* Ta4NbN5 in P-6m2, no. 187, neutral vacant Ta site (VTa) (site 1 of 2), 40-atom cell: GGA-PBE DOS near EF (about ±0.4 eV) 0.202 states/eV per atom